First-principles data

SnGe2Te3 in P4/mmm, #123; r²SCAN; E_f: -0.06 eV atom⁻¹
HfNi3Cs2F12 in R-3m, #166; PBE+U; E_f: -3.04 eV atom⁻¹
Ni6FeMn in P4/mmm, #123; SevenNet-0 (machine-learned potential); V/N: 11.2 Å3/atom
KTlAs2F12 in P-1, #2; AM05; conduction-band effective mass: 0.95 m0